DFT results

When Co₄Ga₃Ge (space group P4/mmm, tetragonal) is calculated with HSE12s (remark: doubtful), the volume is 14.8 Å³/atom.